Computed values

[DFT (r2SCAN)] LuTiSi (P4/nmm), (100) surface, ending in LuTiSi over LuTiSi: change in distance of the outermost Lu atoms from the slab midplane on relaxation = -0.05 Å, change in distance of the outermost Ti atoms from the slab midplane on relaxation = -0.05 Å, change in distance of the outermost Si atoms from the slab midplane on relaxation = -0.13 Å
[r²SCAN+rVV10] GeAsSe (C2/m, No. 12), (1 0 0) slab, terminated by Se over As: change in distance of the outermost Se atoms from the slab midplane on relaxation = 0.05 Å
[DFT (r2SCAN)] barium strontium iridium oxide (Ba3SrIrO6) (R-3c, No. 167), (11-20) slab, terminated by 2 Ba over 2 O: change in distance of the outermost Ba atoms from the slab midplane on relaxation = -0.21 Å
[DFT (r2SCAN)] strontium aluminum hydride (SrAl2H2) (P-3m1, No. 164), (01-11) slab, terminated by H over Al: change in distance of the outermost H atoms from the slab midplane on relaxation = 0.02 Å
[r²SCAN+rVV10] C3H6MnN4O4 (Pca2_1, No. 29), (1 0 0) slab, terminated by a half layer of H over O: change in distance of the outermost H atoms from the slab midplane on relaxation = -0.18 Å
[r²SCAN+U] zinc manganese oxide (ZnMn3O7) (R-3, No. 148), (10-14) slab, terminated by O over O and Mn: change in distance of the outermost O atoms from the slab midplane on relaxation = -0.06 Å
[DFT (r2SCAN)] rock-salt AgCl (Fm-3m), (100) surface, ending in AgCl over AgCl: change in distance of the outermost Ag atoms from the slab midplane on relaxation = -0.06 Å, change in distance of the outermost Cl atoms from the slab midplane on relaxation = 0.12 Å
[DFT (r2SCAN)] barium chromium nitride (BaCrN3) (P2_1/m, No. 11), (0 0 1) slab, terminated by N over N and Ba: change in distance of the outermost N atoms from the slab midplane on relaxation = 0.00 Å
[DFT (r2SCAN)] Ti2In5 intermetallic (P4/mbm, No. 127), (1 1 0) slab, terminated by TiIn2 over 2 In: change in distance of the outermost In atoms from the slab midplane on relaxation = 0.21 Å, change in distance of the outermost Ti atoms from the slab midplane on relaxation = -0.16 Å
[r²SCAN+rVV10] RbAuSe (Cmcm), (100) surface, ending in RbAuSe over RbAuSe: change in distance of the outermost Rb atoms from the slab midplane on relaxation = -0.06 Å, change in distance of the outermost Au atoms from the slab midplane on relaxation = 0.00 Å, change in distance of the outermost Se atoms from the slab midplane on relaxation = 0.04 Å
[DFT (r2SCAN)] Ca3WO6 (R-3), (21-34) surface, ending in Ca over CaO3: change in distance of the outermost Ca atoms from the slab midplane on relaxation = -0.22 Å
[DFT (r2SCAN)] silver palladium fluoride (Ag2PdF4) (I4/mmm, No. 139), (3 0 1) slab, terminated by AgF2 over Pd: change in distance of the outermost Ag atoms from the slab midplane on relaxation = -0.17 Å, change in distance of the outermost F atoms from the slab midplane on relaxation = -0.49 Å